Computed values

rhombohedral RhAuS2 (01-12) surface [R-3m] by r2SCAN+rVV10 → ionization potential 5.7 eV
tetragonal lead orthogermanate (101) surface [P42/mbc] by DFT (r2SCAN) (remark: perhaps lowered by a distortion) → surface energy 0.4 J/m²